Calculated properties

compound; space group; theory; volume [Å³/atom]
Ga6SbAs5; Cm; GFN1-xTB (tight binding); 26.2
monoclinic As2BIn4PSb2; Cm, no. 8; r2SCAN+D3(BJ)-ATM; 26.5
Sr2GaGe; Amm2; r²SCAN; 29.9
TiCuAl2; P4/mmm; r²SCAN; 14.4
B2 AlCo; Pm-3m, no. 221; r²SCAN; 11.2
tetragonal CaGePtSi2; I4mm, no. 107; MS2; 18.2
monoclinic ordered PbS0.25Se0.5Te0.25; C2/m, no. 12; optB88-vdW; 31.2
trigonal Ag2Br6Th; P-31m, no. 162; MACE-MPA-0+D3(BJ) (machine-learned potential); 30.1